Computed values

optB88-vdW//r²SCAN+rVV10 predicts that a full inhibitor layer of aniline (bound by aniline → C6H6N* + ½ H2) on bare TiN(100) (1.78 nm² cell, 4.5 molecules per nm²) (remark: r2SCAN+rVV10 missed its lab check on layers' densities and losses; its electronic state is in doubt) has an average ΔE of reaction per molecule of -1.23 eV and a ΔE_rxn for re-adsorbing the most weakly bound molecule of -1.26 eV.